DFT results

YTiZr [No. 156] by SevenNet-l3i5 (machine-learned potential) (remark: without LO-TO splitting) => highest zone-center phonon 179 cm⁻¹